Computed values

[PET-MAD-S 1.6 (machine-learned potential)] BaCdBiF (No. 129): bulk modulus = 36 GPa
[GFN1-xTB (tight binding)] Ag₉Cu (No. 47): bulk modulus = 110 GPa
[GFN1-xTB (tight binding)] B₃N₂As (No. 155) (remark: doubtful: it relaxed to a cell whose proportions differ from the given one's by over 8%): bulk modulus = 75 GPa
[PET-OMat-S (machine-learned potential)] Pb4Cd2Se5Te (P-3m1): bulk modulus = 47 GPa
[PBEsol] V₃W₆Mo₂ (No. 12): bulk modulus = 284 GPa
[MACE-MPA-0 (machine-learned potential)] Zr₃Mo₃Ge₂Si (No. 189): bulk modulus = 187 GPa
[PET-OMat-S (machine-learned potential)] V₈Re (No. 139): bulk modulus = 187 GPa
[r2SCAN] Sr2PdAl (R3m): bulk modulus = 24 GPa
[r2SCAN] Ca3In2As4 (C2/m): bulk modulus = 45 GPa
[BEEF-vdW] BaZn₂P₂ (No. 164): bulk modulus = 57 GPa
[PET-MAD-S 1.6+D3(BJ) (machine-learned potential)] RbAgF₆ (No. 148): bulk modulus = 24 GPa
[HSE06] Ti₂Ir₃CuSi₄ (No. 115): bulk modulus = 192 GPa
[SevenNet-0 (machine-learned potential)] Ti3MoCu3 (R3m) (remark: doubtful: it relaxed to a cell whose proportions differ from the given one's by over 8%): bulk modulus = 130 GPa
[PBEsol] Nb₇Ti (No. 139): bulk modulus = 172 GPa
[PBEsol] TaWN₂ (No. 44): bulk modulus = 384 GPa
[r2SCAN] Sc3CoGa3Ge2 (P-62m): bulk modulus = 107 GPa